Computed values

Task: estimate the r²SCAN+rVV10 result for C2/m Ni3Sn4(20-1) on P6/mmm ZrB2(10-11).
Answer: ideal work of separation 2.68 J/m², minimum interfacial distance 1.98 Å and contact potential Vc 0.254 eV

Q: What does r²SCAN+rVV10 with HSE06 band edges give for HfZrO4(001) (P-1) [baddeleyite (001)] contacted by Nb3B4(001) (Immm) (remark: this method failed a lab check: a barrier's change between two metals on one substrate)?
A: The electron barrier height is 1.33 eV and the hole barrier height is 4.04 eV.